Ir-Sn-Bi compound Ir6Sn5Bi (space group No. 189), (10-10) surface; r²SCAN; E_surf 1.45 J/m^2
GeOsS (space group No. 31), temperature: 300; Boltzmann equation in r2SCAN+rVV10; direction-averaged lattice thermal conductivity κ_L at 300 K from dispersion-corrected r2SCAN 27.8 W/(m·K); minimum over directions of the lattice thermal conductivity κ_l at 300 K from r2SCAN Boltzmann transport 26.80 W/(m·K); highest-to-lowest directional ratio of lattice thermal conductivity κ_l at 300 K obtained by solving the BTE with r2SCAN force constants 1.10; mean relative phonon linewidth at 300 K (BTE, r2SCAN) 0.40 %; wave-like tunneling fraction of the lattice thermal conductivity at 300 K from the Boltzmann transport equation with r2SCAN 0.00 %